Q: What does vdW-DF-C09 give for Y₂Si₃N₆ (C2/m)?
A: The electron band mass is 0.76 m₀.

Q: What does HSEsol give for Rb₄Li₂BiSb (Amm2)?
A: The electron band mass is 0.15 m₀.

Q: What does AK13 give for MgZn3Te2SSe (Amm2)?
A: The electron band mass is 0.23 m₀.

Task: estimate the mBJ result for Al₂BP₂As (P3m1) (remark: doubtful).
Answer: electron band mass 0.40 m₀

Task: estimate the LDA result for LaAlTe₂ (Pm).
Answer: electron band mass 0.36 m₀

Task: estimate the LDA result for Bi₂S₂BrI (Pmm2) (remark: doubtful: it relaxed to a cell whose proportions differ from the given one's by over 8%).
Answer: electron band mass 0.16 m₀

Q: What does r²SCAN give for MgHg₂ZnTe₄ (P4̄m2)?
A: The electron band mass is 0.07 m₀.

Q: What does PBEsol+D3 give for BiPS₂I₂ (Pm)?
A: The electron band mass is 0.27 m₀.

Q: What does AK13 give for BaAlGaO₄ (Cc)?
A: The electron band mass is 0.57 m₀.

Q: What does r²SCAN give for BeMgSe₂ (I4̄2d)?
A: The electron band mass is 0.38 m₀.

Q: What does PBEsol give for Mg₂SeTe (P4/mmm)?
A: The electron band mass is 0.23 m₀.

Q: What does HSE06 give for GaAl₄As₃Bi₂ (R3m) (remark: doubtful: the gap is so narrow that the bands may be inverted)?
A: The electron band mass is 0.04 m₀.